formula; symmetry; system; functional; remark; isotropic ²⁹Si hyperfine coupling a [MHz]; axial ²⁹Si hyperfine coupling b (A∥ = a + 2b) [MHz]
4H-SiC; P63mc; O on C's site next to Si on C's site, 4H polytype, charge +1, spin 1/2, on the hexagonal site of C and the quasi-cubic site of C, about Cs symmetry, nucleus: Si with 3 C at 1.87 Å, with the most spin; PBEsol on HSE06 geometries; "this charge is never the stable one; the isotropic part lacks core polarization"; -297; -55.1
silicon; -; substitutional Zn atom next to Cr at an interstitial site, charge 0, spin 2, about Cs symmetry, nucleus: Si with 3 Si at 2.34 to 2.38 Å, 1 Zn at 2.43 Å and 1 Cr at 2.70 Å, 2.7 Å from the atom with the most spin; DD-PBE0 on HSE06 geometries; the isotropic part lacks core polarization; -0.73; -2.47